Calculated properties

Calculations on BaCaRh2H6 (barium calcium rhodium hydride) [Fm-3m] with phonons alone in r2SCAN, at 300 K yield a r2SCAN electron mean free path at 300 K of 30.1 nm. With a calculation of effective masses (r2SCAN on HSE06+D3's structure, without spin-orbit coupling), we obtain for InTeI [Pnnm] an effective hole mass mh* along the direction of smallest mass of 0.94 m_e, a hole effective mass in the heaviest direction of 1.33 m_e, an energy separation to the next band at the valence band maximum of 0.10 eV, a minimum energy separation to the next conduction band for states near the CBM of 0.48 eV and a smallest separation ΔE_min to the next band for near-edge hole states of 0.00 eV. With r2SCAN+rVV10, we obtain for Sn2AgSbTe4 [Cmmm] an enthalpy of formation of -0.18 eV per atom. Calculations on ZnP4 [P21/c] with r2SCAN with spin-orbit coupling yield a signed inversion gap at the r2SCAN level (positive if normal, negative if inverted) of 0.67 eV.